Computed values

Compound; Symmetry; Case; Functional; Remark; Result
InSbO3; R-3; -; vdW-DF3-opt2; -; volume per atom 16.8 Å³/atom
high-temperature Ir2LaSi2; -; -; r2SCAN meta-GGA; -; "shear modulus 69 GPa; modulus of elasticity 184 GPa"
Bi2Sr7S10; #5; neutral S-site vacancy, sulfur-rich environment; r²SCAN+rVV10; -; E_form 2.61 eV
Ga5Li3N6; #8; (40-1) surface plane; r2SCAN meta-GGA; may be polar; surface energy γ 1.48 J m-2